Relaxed structures from a DFT study of these cases:
- an O vacancy with added H near the interface of orthorhombic Hf0.5Zr0.5O2(100) on amorphous Al2O3
- an O vacancy near the interface of orthorhombic Hf0.5Zr0.5O2(100) on amorphous Al2O3

They can include metastable forms and reference structures, such as a clean host or a free molecule. Learned potentials proposed many of the starting structures, and made any amorphous part.

A periodic cell (Al54HHf25O180Zr25, charge +3), relaxed in r2SCAN:
285
Lattice="11.3069 0 0 0.0483 11.343 0 0 0 24.4208" pbc="T T T"
O 6.197 1.572 0.102
O 7.093 3.951 0.095
O 8.605 6.125 0.146
O 3.613 8.175 0.105
O 7.497 8.704 0.111
O 4.485 10.748 0.097
O 1.387 3.399 0.181
O 4.678 4.468 0.212
O 8.922 2.166 0.449
O 10.063 10.093 0.366
O 11.111 6.452 0.515
O 1.802 10.986 0.524
Zr 6.408 11.075 0.935
Zr 4.127 6.374 1.038
Zr 1.891 1.637 1.148
Zr 8.851 4.269 1.139
Zr 11.073 8.331 1.217
Hf 5.524 3.027 1.45
Hf 1.056 5.063 1.411
Hf 9.847 0.619 1.533
Hf 7.519 7.217 1.489
Hf 3.228 9.72 1.452
O 3.77 1.803 1.813
O 8.154 10.936 1.967
O 10.63 4.019 2.063
O 1.519 8.592 2.061
O 5.901 6.169 2.223
O 9.415 7.921 2.414
O 0.381 1.132 2.5
O 2.77 5.634 2.527
O 5.057 10.208 2.481
O 7.286 3.407 2.58
O 6.047 1.202 2.699
O 3.837 7.99 2.72
O 1.606 3.383 2.781
O 8.344 5.671 2.778
O 10.557 10.262 2.832
O 0.343 6.391 3.102
O 7.063 8.535 3.104
O 2.613 10.935 3.121
O 9.357 1.752 3.205
O 4.847 3.926 3.215
Zr 4.318 0.645 3.7
Zr 8.772 9.669 3.679
Zr 11.109 2.895 3.765
Zr 6.557 5.125 3.841
Zr 2.083 7.425 3.763
Hf 9.842 6.381 4.048
Hf 7.519 1.849 4.059
Hf 3.038 4.085 4.093
Hf 5.288 8.661 4.065
Hf 0.77 10.901 4.072
O 3.129 2.016 4.629
O 0.902 8.861 4.639
O 7.666 11.113 4.621
O 9.958 4.345 4.655
O 5.393 6.612 4.689
O 0.108 1.28 5.134
O 2.37 5.824 5.126
O 9.169 8.102 5.088
O 4.641 10.395 5.131
O 6.891 3.538 5.205
O 5.758 1.31 5.367
O 1.256 3.559 5.391
O 8.045 5.842 5.364
O 3.5 8.136 5.364
O 10.309 10.383 5.396
O 8.803 2.035 5.819
O 4.288 4.283 5.845
O 11.077 6.574 5.81
O 6.565 8.852 5.806
O 2.028 11.079 5.847
Zr 10.966 8.641 6.348
Zr 1.908 1.794 6.376
Zr 8.703 4.098 6.379
Zr 4.182 6.366 6.369
Zr 6.464 10.905 6.356
Hf 9.946 0.629 6.682
Hf 5.454 2.88 6.727
Hf 0.913 5.149 6.687
Hf 7.718 7.427 6.679
Hf 3.215 9.701 6.71
O 6.038 6.264 7.242
O 3.742 1.704 7.298
O 10.533 3.998 7.294
O 1.483 8.588 7.301
O 8.29 10.817 7.274
O 2.673 5.661 7.711
O 0.408 1.115 7.753
O 7.226 3.418 7.795
O 9.48 7.96 7.766
O 4.997 10.206 7.816
O 6.1 1.165 8.047
O 1.562 3.384 8.021
O 8.408 5.685 7.979
O 3.851 7.946 7.963
O 10.637 10.192 7.991
O 7.12 8.522 8.449
O 9.351 1.773 8.467
O 4.853 4.003 8.475
O 0.313 6.293 8.467
O 2.638 10.803 8.533
Zr 4.326 0.601 9.021
Zr 11.043 2.889 9.013
Zr 6.57 5.181 8.983
Zr 2.054 7.403 8.961
Zr 8.838 9.703 8.976
Hf 3.025 4.065 9.285
Hf 9.816 6.404 9.334
Hf 5.305 8.606 9.329
Hf 0.754 10.871 9.274
Hf 7.552 1.917 9.379
O 5.332 6.578 9.809
O 3.19 2.022 9.922
O 7.69 11.191 9.873
O 9.997 4.385 9.991
O 0.916 8.847 9.998
O 2.365 5.757 10.23
O 0.114 1.232 10.333
O 6.885 3.609 10.411
O 9.2 8.138 10.447
O 8.011 5.873 10.536
O 3.459 8.085 10.59
O 4.648 10.353 10.59
O 10.238 10.455 10.584
O 1.255 3.525 10.679
O 5.745 1.342 10.777
O 6.638 8.876 10.996
O 8.847 2.061 11.127
O 4.274 4.293 11.173
O 11.028 6.664 11.236
O 1.955 10.993 11.208
Zr 1.86 1.667 11.488
Zr 6.592 10.835 11.494
Zr 8.61 4.151 11.649
Zr 4.077 6.339 11.57
Zr 10.937 8.789 11.612
Hf 0.799 5.118 11.863
Hf 7.78 7.358 11.936
Hf 3.102 9.557 11.968
Hf 10.051 0.709 12.117
Hf 5.289 2.89 12.088
O 5.918 6.627 12.367
O 10.446 4.162 12.647
O 8.355 10.846 12.625
O 3.448 1.988 12.715
O 2.32 6.079 12.677
O 0.431 1.678 12.936
O 1.414 8.66 12.922
O 7.082 3.224 12.974
O 8.295 5.72 13.125
O 10.955 10.396 13.104
O 3.926 7.78 13.286
O 9.514 8.165 13.253
O 5.768 0.317 13.357
H 4.794 0.042 13.45
O 7.063 8.541 13.584
O 3.636 10.379 13.688
O 1.399 3.958 13.799
O 9.486 1.979 13.865
Al 11.011 3.027 13.929
Al 8.489 9.577 13.854
Al 5.605 7.564 13.958
Al 2.904 2.958 14.112
O 4.46 3.804 14.058
Al 2.244 7.178 14.091
Al 0.815 9.74 14.338
Al 7.973 2.671 14.361
O 0.431 6.477 14.567
Al 7.771 5.655 14.811
O 6.007 5.998 14.847
Al 10.248 7.39 14.791
Al 6.422 0.14 15.016
Al 4.526 5.085 15.237
O 2.86 5.801 15.265
O 2.15 8.548 15.287
Al 3.995 9.738 15.316
O 7.91 10.434 15.288
O 7.046 1.685 15.425
O 8.2 4.062 15.427
Al 1.067 4.981 15.403
O 10.741 8.993 15.395
O 2.298 2.277 15.522
O 5.229 8.417 15.516
O 10.895 3.881 15.579
O 0.975 11.017 15.623
O 8.928 6.68 15.706
O 5.052 11.173 15.909
Al 1.721 1.044 16.52
Al 9.479 3.896 16.699
Al 11.241 10.079 16.734
O 3.222 9.981 16.876
O 4.473 4.806 16.977
Al 8.285 10.228 17.02
Al 7.405 1.932 17.14
Al 6.142 8.094 17.059
Al 2.315 8.568 17.121
O 1.274 5.225 17.227
O 9.151 2.237 17.285
O 7.912 8.564 17.326
O 6.693 6.402 17.431
O 9.873 10.832 17.438
Al 3.01 5.587 17.61
Al 4.382 11.091 17.606
O 7.323 0.239 17.704
Al 8.607 6.847 17.726
O 2.898 0.875 17.837
O 0.47 1.28 17.767
O 6.517 3.187 17.776
O 3.25 7.305 17.817
Al 5.994 4.799 17.916
O 0.832 9.152 17.906
O 9.086 5.049 17.964
O 5.444 9.406 17.973
Al 10.109 1.107 18.345
O 10.393 7.147 18.257
Al 0.277 5.846 18.587
O 5.135 0.343 19.05
Al 1.69 1.108 19.181
Al 6.942 0.12 19.449
O 3.186 5.318 19.388
Al 0.088 8.302 19.353
O 1.298 6.987 19.47
O 5.917 4.881 19.671
O 8.042 6.779 19.699
Al 5.085 9.18 19.655
O 10.263 2.175 19.794
O 1.723 2.851 19.76
O 10.918 4.766 19.8
Al 3.138 7.214 19.843
O 8.913 0.218 19.855
O 5.07 7.443 19.897
O 3.295 9.174 19.875
Al 9.111 5.137 19.984
O 0.569 11.183 19.974
O 9.855 8.897 20.138
O 8.164 3.721 20.322
Al 3.108 3.85 20.31
Al 6.371 6.401 20.349
O 6.906 1.625 20.36
O 4.508 2.819 20.39
Al 0.147 3.237 20.447
O 6.496 10.038 20.363
O 2.802 0.52 20.485
Al 4.468 1.074 20.489
Al 6.33 3.357 20.543
Al 8.67 2.016 20.636
Al 2.096 10.224 20.748
Al 10.305 10.58 20.658
O 0.854 8.925 20.979
Al 8.937 7.7 21.163
O 9.345 5.997 21.582
O 3.071 7.159 21.815
O 5.023 0.291 21.988
O 2.547 4.291 21.971
O 7.757 8.694 22.044
O 0.251 2.775 22.145
O 6.457 6.221 22.085
Al 6.344 10.305 22.115
O 6.296 3.484 22.328
O 8.787 2.045 22.394
O 0.482 6.356 22.442
Al 0.292 8.113 22.429
O 2.793 10.099 22.424
O 10.304 10.583 22.401
O 5.311 8.891 22.528
Al 2.138 5.9 22.654
Al 3.612 8.559 22.804
Al 1.82 2.985 22.948
O 9.884 7.998 22.911
Al 3.653 0.137 23.123
Al 6.593 7.765 23.102
Al 10.068 6.004 23.306
O 2.746 1.596 23.402
Al 10.212 2.476 23.414
Al 6.063 4.956 23.417
Al 8.847 9.588 23.407
O 7.457 10.887 23.38
Al 7.368 2.451 23.462
O 10.034 4.225 23.784
O 0.819 8.95 23.843
Al 0.247 10.691 23.819
O 11.14 1.109 24.249
O 5.907 6.678 24.326
O 2.398 5.832 24.384

A periodic cell (Al54HHf25O180Zr25, charge +3), relaxed in r2SCAN:
285
Lattice="11.3069 0 0 0.0483 11.343 0 0 0 24.4208" pbc="T T T"
O 6.208 1.57 0.114
O 7.097 3.956 0.091
O 8.608 6.132 0.144
O 3.616 8.179 0.106
O 7.475 8.724 0.122
O 4.485 10.758 0.096
O 1.385 3.405 0.178
O 4.682 4.47 0.233
O 10.063 10.094 0.364
O 8.939 2.171 0.458
O 11.117 6.451 0.519
O 1.806 10.984 0.525
Zr 6.424 11.06 0.924
Zr 4.134 6.378 1.044
Zr 1.908 1.642 1.14
Zr 8.864 4.269 1.134
Zr 11.088 8.334 1.206
Hf 1.067 5.066 1.412
Hf 9.861 0.623 1.531
Hf 5.538 3.025 1.46
Hf 7.531 7.221 1.487
Hf 3.24 9.724 1.452
O 3.784 1.806 1.821
O 8.166 10.942 1.97
O 10.643 4.02 2.067
O 1.537 8.584 2.057
O 5.919 6.177 2.232
O 9.435 7.923 2.409
O 0.399 1.135 2.495
O 2.79 5.631 2.529
O 5.079 10.203 2.476
O 7.306 3.406 2.586
O 6.062 1.206 2.72
O 3.856 7.99 2.725
O 1.627 3.385 2.789
O 8.365 5.672 2.779
O 10.582 10.263 2.829
O 0.368 6.383 3.108
O 7.09 8.536 3.112
O 2.636 10.935 3.122
O 9.379 1.75 3.215
O 4.874 3.93 3.228
Zr 4.342 0.638 3.707
Zr 8.799 9.668 3.676
Zr 11.133 2.892 3.767
Zr 6.586 5.123 3.843
Zr 2.106 7.42 3.765
Hf 9.867 6.377 4.046
Hf 7.543 1.847 4.07
Hf 3.065 4.08 4.101
Hf 5.315 8.655 4.066
Hf 0.794 10.902 4.069
O 3.17 2.015 4.645
O 0.936 8.863 4.636
O 7.7 11.112 4.627
O 9.985 4.343 4.662
O 5.43 6.609 4.702
O 0.144 1.277 5.133
O 2.409 5.82 5.135
O 9.206 8.1 5.087
O 4.68 10.389 5.131
O 6.923 3.54 5.223
O 5.795 1.306 5.404
O 1.293 3.551 5.405
O 8.077 5.843 5.37
O 3.535 8.13 5.369
O 10.343 10.379 5.397
O 8.835 2.033 5.832
O 11.119 6.57 5.807
O 6.601 8.847 5.816
O 2.074 11.078 5.847
O 4.327 4.276 5.865
Zr 11.006 8.637 6.348
Zr 1.951 1.787 6.385
Zr 8.734 4.095 6.384
Zr 4.225 6.362 6.378
Zr 6.512 10.895 6.367
Hf 9.983 0.622 6.68
Hf 0.954 5.15 6.688
Hf 7.767 7.429 6.684
Hf 3.262 9.699 6.708
Hf 5.495 2.879 6.757
O 3.778 1.718 7.346
O 10.576 3.985 7.292
O 6.084 6.266 7.263
O 1.53 8.592 7.293
O 8.326 10.816 7.287
O 0.445 1.109 7.745
O 2.718 5.655 7.721
O 7.276 3.412 7.83
O 9.528 7.954 7.763
O 5.045 10.206 7.819
O 1.612 3.371 8.047
O 8.455 5.684 7.978
O 3.903 7.947 7.972
O 10.674 10.194 7.986
O 6.139 1.163 8.103
O 9.398 1.755 8.483
O 4.902 4.019 8.503
O 0.361 6.28 8.457
O 7.175 8.522 8.472
O 2.693 10.817 8.53
Zr 4.377 0.585 9.049
Zr 11.076 2.888 9
Zr 6.63 5.184 8.988
Zr 2.095 7.401 8.961
Zr 8.894 9.707 9.005
Hf 3.072 4.078 9.3
Hf 9.868 6.405 9.333
Hf 5.368 8.607 9.332
Hf 0.805 10.834 9.259
Hf 7.618 1.871 9.425
O 5.376 6.574 9.827
O 0.937 8.834 9.94
O 7.783 11.175 9.923
O 3.325 2.051 10.032
O 10.022 4.362 9.978
O 0.205 1.219 10.319
O 2.412 5.764 10.251
O 9.267 8.127 10.435
O 6.887 3.591 10.461
O 8.068 5.856 10.548
O 3.489 8.102 10.584
O 4.745 10.334 10.572
O 10.325 10.453 10.609
O 1.304 3.53 10.696
O 5.846 1.3 10.876
O 6.686 8.838 11.065
O 8.922 2.039 11.16
O 4.279 4.302 11.22
O 11.112 6.628 11.202
O 2.084 10.992 11.188
Zr 1.848 1.656 11.444
Zr 4.151 6.372 11.581
Zr 11.033 8.776 11.639
Zr 6.686 10.779 11.629
Zr 8.7 4.146 11.663
Hf 0.885 5.138 11.886
Hf 5.436 2.932 12.002
Hf 7.882 7.364 11.964
Hf 3.273 9.571 11.967
Hf 10.093 0.644 12.178
O 5.965 6.635 12.395
O 10.53 4.144 12.64
O 2.433 6.077 12.72
O 8.522 10.742 12.735
O 1.548 8.592 12.783
O 3.536 1.784 12.88
O 0.501 1.674 12.951
O 7.146 3.204 12.977
O 8.332 5.666 13.131
O 9.632 8.083 13.141
O 11.188 10.388 13.092
H 3.706 0.906 13.302
O 4.032 7.98 13.262
O 5.751 11.173 13.36
O 7.277 8.39 13.712
O 9.541 1.957 13.887
Al 11.051 3.013 13.949
O 1.452 3.936 13.865
O 3.055 10.467 13.875
Al 5.69 7.612 13.969
O 4.433 3.819 14.064
Al 2.139 7.212 14.066
Al 8.689 9.502 14.086
Al 2.924 2.943 14.219
Al 1.282 9.976 14.187
Al 8.014 2.632 14.372
O 0.366 6.434 14.481
Al 10.185 7.352 14.75
Al 7.741 5.627 14.799
Al 6.373 0.097 14.947
O 5.98 6.02 14.857
Al 4.483 5.132 15.222
Al 4.106 9.912 15.248
O 2.823 5.882 15.273
O 1.773 8.497 15.27
O 7.822 10.441 15.336
O 7.001 1.659 15.354
O 8.175 4.035 15.42
Al 1.025 5.012 15.411
O 10.114 9.046 15.367
O 2.322 2.104 15.522
O 5.263 8.527 15.475
O 10.879 3.884 15.584
O 0.832 10.998 15.623
O 8.909 6.605 15.714
O 5.021 11.293 15.941
Al 1.633 0.956 16.556
Al 11.044 9.987 16.571
Al 9.44 3.9 16.702
O 3.177 9.962 16.718
O 4.412 4.836 16.961
Al 2.208 8.595 17.028
Al 8.234 10.239 17.038
Al 7.334 1.921 17.09
Al 6.104 8.123 17.056
O 1.229 5.26 17.217
O 9.086 2.238 17.259
O 6.629 6.418 17.427
O 7.851 8.571 17.367
O 9.829 10.855 17.446
Al 2.964 5.645 17.591
Al 4.309 11.049 17.616
O 7.27 0.255 17.722
O 6.452 3.193 17.714
Al 8.553 6.846 17.712
O 0.423 1.373 17.778
O 3.169 7.367 17.781
O 0.702 9.146 17.793
O 2.796 0.752 17.882
Al 5.941 4.804 17.897
O 9.024 5.042 17.973
O 5.352 9.421 17.956
Al 10.067 1.124 18.318
O 10.332 7.143 18.253
Al 0.233 5.866 18.591
O 5.064 0.325 19.066
Al 1.621 1.126 19.202
Al 11.336 8.339 19.305
O 3.136 5.359 19.369
Al 6.89 0.14 19.453
O 1.245 7.027 19.451
O 5.87 4.886 19.655
O 7.992 6.781 19.702
Al 5.04 9.209 19.654
O 10.212 2.187 19.786
O 1.685 2.88 19.753
O 10.876 4.779 19.794
Al 3.08 7.259 19.822
O 8.855 0.23 19.882
O 5.018 7.467 19.881
O 3.249 9.214 19.862
Al 9.062 5.143 19.975
O 0.52 11.193 19.964
O 9.81 8.91 20.128
O 8.114 3.729 20.328
Al 3.07 3.883 20.292
Al 6.315 6.413 20.334
O 6.85 1.642 20.364
O 4.462 2.837 20.383
Al 0.103 3.248 20.437
O 6.469 10.037 20.354
O 2.736 0.563 20.53
Al 4.413 1.09 20.494
Al 6.283 3.37 20.548
Al 8.623 2.021 20.631
Al 10.256 10.594 20.652
Al 2.053 10.25 20.753
O 0.814 8.947 20.959
Al 8.901 7.702 21.147
O 9.315 6.004 21.577
O 3.029 7.184 21.805
O 4.997 0.296 21.982
O 2.527 4.306 21.967
O 7.733 8.696 22.048
O 0.234 2.777 22.135
O 6.404 6.229 22.075
Al 6.322 10.309 22.106
O 6.257 3.49 22.335
O 8.762 2.057 22.394
O 0.462 6.362 22.438
Al 0.27 8.12 22.405
O 2.767 10.108 22.426
O 10.281 10.586 22.398
O 5.286 8.898 22.525
Al 2.12 5.913 22.653
Al 3.585 8.568 22.804
Al 1.805 2.99 22.937
O 9.867 8.003 22.907
Al 3.635 0.14 23.125
Al 6.567 7.772 23.098
Al 10.056 6.011 23.294
O 2.74 1.608 23.411
Al 10.199 2.475 23.408
Al 6.051 4.962 23.421
Al 8.839 9.591 23.399
O 7.443 10.89 23.368
Al 7.345 2.461 23.451
O 10.029 4.23 23.776
O 0.812 8.95 23.824
Al 0.241 10.692 23.809
O 11.142 1.108 24.238
O 5.915 6.677 24.332
O 2.403 5.842 24.382

A periodic cell (Al54HHf25O180Zr25, charge +2, net moment 1 μB), relaxed in r2SCAN:
285
Lattice="11.3069 0 0 0.0483 11.343 0 0 0 24.4208" pbc="T T T"
O 6.208 1.579 0.098
O 7.106 3.959 0.071
O 8.616 6.13 0.146
O 3.618 8.179 0.102
O 7.493 8.719 0.122
O 4.491 10.761 0.093
O 1.394 3.408 0.175
O 4.69 4.474 0.222
O 10.073 10.094 0.366
O 8.958 2.173 0.465
O 11.125 6.455 0.514
O 1.815 10.985 0.517
Zr 6.428 11.073 0.932
Zr 4.139 6.38 1.045
Zr 1.911 1.644 1.139
Zr 8.868 4.263 1.137
Zr 11.094 8.335 1.214
Hf 1.071 5.066 1.413
Hf 9.867 0.62 1.533
Hf 5.541 3.028 1.453
Hf 7.539 7.216 1.493
Hf 3.248 9.723 1.452
O 3.789 1.807 1.808
O 8.173 10.939 1.965
O 10.649 4.021 2.065
O 1.545 8.581 2.058
O 5.926 6.165 2.23
O 9.442 7.915 2.409
O 0.406 1.128 2.491
O 2.796 5.625 2.525
O 5.087 10.197 2.467
O 7.31 3.401 2.572
O 6.068 1.2 2.7
O 3.864 7.984 2.722
O 1.63 3.382 2.783
O 8.369 5.667 2.781
O 10.585 10.254 2.832
O 0.374 6.378 3.107
O 7.097 8.531 3.108
O 2.641 10.928 3.116
O 9.386 1.748 3.212
O 4.878 3.922 3.223
Zr 4.349 0.63 3.707
Zr 8.809 9.654 3.687
Zr 11.141 2.882 3.77
Zr 6.591 5.115 3.848
Zr 2.114 7.411 3.772
Hf 7.549 1.835 4.064
Hf 3.07 4.068 4.103
Hf 9.877 6.361 4.056
Hf 5.324 8.642 4.071
Hf 0.801 10.887 4.075
O 3.165 2.003 4.627
O 0.942 8.847 4.639
O 7.71 11.104 4.619
O 9.99 4.328 4.659
O 5.437 6.597 4.701
O 0.143 1.263 5.126
O 2.41 5.806 5.132
O 9.213 8.083 5.087
O 4.683 10.375 5.115
O 6.931 3.524 5.209
O 5.792 1.294 5.371
O 1.297 3.537 5.403
O 8.084 5.824 5.372
O 3.545 8.111 5.369
O 10.352 10.36 5.404
O 8.835 2.013 5.83
O 11.121 6.549 5.814
O 6.614 8.831 5.807
O 2.077 11.062 5.833
O 4.335 4.265 5.856
Zr 1.945 1.77 6.388
Zr 8.739 4.077 6.393
Zr 4.227 6.345 6.39
Zr 11.008 8.618 6.367
Zr 6.511 10.886 6.366
Hf 9.978 0.6 6.692
Hf 5.5 2.859 6.743
Hf 0.963 5.13 6.704
Hf 7.765 7.408 6.694
Hf 3.256 9.677 6.713
O 3.782 1.704 7.307
O 10.578 3.964 7.294
O 6.083 6.239 7.266
O 1.533 8.557 7.299
O 8.326 10.789 7.288
O 0.443 1.093 7.737
O 2.728 5.631 7.721
O 7.274 3.389 7.814
O 9.529 7.932 7.764
O 5.044 10.178 7.782
O 6.156 1.131 8.035
O 1.611 3.357 8.045
O 8.457 5.658 7.984
O 3.9 7.923 7.983
O 10.667 10.175 8.001
O 9.392 1.728 8.487
O 4.905 3.962 8.509
O 0.371 6.254 8.469
O 7.176 8.49 8.462
O 2.681 10.795 8.494
Zr 4.388 0.563 9.015
Zr 11.077 2.863 9.011
Zr 6.633 5.14 9.007
Zr 2.113 7.361 8.987
Zr 8.873 9.692 9.035
Hf 3.086 4.002 9.326
Hf 9.871 6.386 9.34
Hf 5.378 8.559 9.349
Hf 0.817 10.797 9.266
Hf 7.601 1.842 9.418
O 5.366 6.503 9.836
O 0.945 8.804 9.939
O 7.712 11.136 9.932
O 3.235 1.976 9.973
O 10.025 4.347 9.985
O 0.183 1.177 10.307
O 2.441 5.701 10.253
O 9.279 8.104 10.428
O 6.928 3.553 10.456
O 4.728 10.31 10.455
O 8.058 5.858 10.55
O 3.524 8.032 10.621
O 10.31 10.425 10.619
O 5.766 1.302 10.718
O 1.277 3.491 10.693
O 6.701 8.831 11.036
O 8.896 2.01 11.167
O 11.116 6.61 11.206
O 2.115 10.955 11.189
O 4.292 4.153 11.3
Zr 1.819 1.604 11.443
Zr 4.139 6.253 11.611
Zr 6.565 10.819 11.648
Zr 8.663 4.152 11.665
Zr 11.051 8.758 11.653
Hf 0.847 5.088 11.887
Hf 7.864 7.39 11.954
Hf 3.367 9.539 11.969
Hf 5.461 2.74 12.138
Hf 10.039 0.614 12.178
O 5.941 6.662 12.388
O 10.489 4.126 12.659
O 2.39 6.01 12.723
O 8.472 10.708 12.701
O 1.543 8.579 12.806
O 0.444 1.659 12.939
O 3.429 1.75 12.917
O 7.158 3.296 13.011
O 8.332 5.699 13.131
O 9.609 8.098 13.139
O 11.173 10.375 13.095
O 5.966 0.721 13.23
H 3.514 0.867 13.365
O 3.935 7.836 13.354
O 7.238 8.404 13.72
O 9.499 1.938 13.926
O 1.406 3.926 13.867
O 3.056 10.475 13.88
Al 11.015 2.988 13.958
Al 2.179 7.21 14.047
Al 5.649 7.603 13.962
O 4.422 3.762 14.119
Al 8.642 9.522 14.07
Al 2.877 2.948 14.223
Al 1.287 9.956 14.163
Al 7.999 2.673 14.406
O 0.348 6.451 14.506
Al 10.168 7.374 14.742
Al 7.736 5.652 14.791
Al 6.361 0.302 14.893
O 5.969 6.008 14.853
Al 4.484 5.106 15.233
Al 4.079 9.871 15.243
O 2.81 5.836 15.303
O 1.797 8.493 15.279
O 7.751 10.529 15.274
O 8.18 4.082 15.449
Al 0.999 5.018 15.408
O 10.061 9.074 15.367
O 6.993 1.789 15.484
O 2.275 2.122 15.535
O 5.238 8.504 15.484
O 10.866 3.879 15.595
O 0.832 10.986 15.611
O 8.894 6.635 15.721
O 5.01 11.288 15.838
Al 1.625 0.943 16.551
Al 11.019 10.004 16.555
Al 9.445 3.93 16.717
O 3.178 9.982 16.729
O 4.427 4.845 16.978
Al 6.105 8.144 17.043
Al 2.196 8.619 17.031
Al 8.2 10.29 16.973
Al 7.346 1.982 17.188
O 1.205 5.27 17.221
O 9.095 2.284 17.32
O 7.846 8.614 17.327
O 6.631 6.448 17.439
O 9.8 10.89 17.41
Al 2.95 5.66 17.549
Al 4.328 11.079 17.577
O 7.263 0.286 17.732
Al 8.554 6.88 17.695
O 0.424 1.352 17.784
O 3.155 7.381 17.776
O 0.683 9.172 17.786
O 2.813 0.78 17.868
O 6.452 3.219 17.869
Al 5.936 4.845 17.931
O 5.359 9.453 17.935
O 9.021 5.076 17.984
Al 10.069 1.127 18.331
O 10.328 7.167 18.254
Al 0.228 5.885 18.592
O 5.066 0.326 19.058
Al 1.633 1.136 19.194
O 3.124 5.373 19.346
Al 11.331 8.36 19.301
Al 6.902 0.138 19.459
O 1.238 7.049 19.451
Al 5.027 9.243 19.63
O 1.688 2.889 19.747
O 5.853 4.937 19.689
O 7.99 6.814 19.709
O 10.226 2.188 19.805
O 10.876 4.79 19.794
Al 3.078 7.27 19.8
O 3.238 9.229 19.845
O 8.866 0.238 19.88
O 5.015 7.502 19.872
Al 9.06 5.162 19.969
O 0.528 11.203 19.969
O 9.811 8.927 20.132
O 8.12 3.74 20.318
Al 3.074 3.899 20.274
Al 6.315 6.46 20.348
O 6.858 1.643 20.369
O 4.465 2.846 20.358
Al 0.11 3.262 20.44
O 6.466 10.04 20.352
O 2.744 0.572 20.523
Al 4.42 1.1 20.487
Al 6.287 3.385 20.508
Al 8.63 2.034 20.635
Al 10.265 10.604 20.659
Al 2.054 10.26 20.75
O 0.812 8.961 20.963
Al 8.905 7.715 21.151
O 9.316 6.013 21.575
O 3.033 7.192 21.797
O 5.002 0.302 21.975
O 2.535 4.314 21.955
O 7.737 8.712 22.049
O 0.241 2.788 22.138
O 6.415 6.255 22.084
Al 6.328 10.311 22.106
O 6.255 3.507 22.308
O 8.763 2.068 22.396
O 0.467 6.364 22.433
Al 0.275 8.122 22.405
O 2.777 10.113 22.419
O 10.283 10.597 22.404
O 5.293 8.905 22.536
Al 2.128 5.919 22.648
Al 3.591 8.571 22.802
Al 1.815 2.997 22.933
O 9.871 8.01 22.901
Al 3.643 0.144 23.123
Al 6.577 7.786 23.113
Al 10.06 6.013 23.296
O 2.748 1.613 23.401
Al 7.327 2.475 23.424
Al 10.204 2.478 23.414
Al 6.057 4.972 23.412
Al 8.845 9.598 23.404
O 7.446 10.893 23.371
O 10.037 4.233 23.776
O 0.818 8.951 23.823
Al 0.251 10.693 23.811
O 11.152 1.109 24.235
O 5.92 6.686 24.338
O 2.41 5.843 24.376
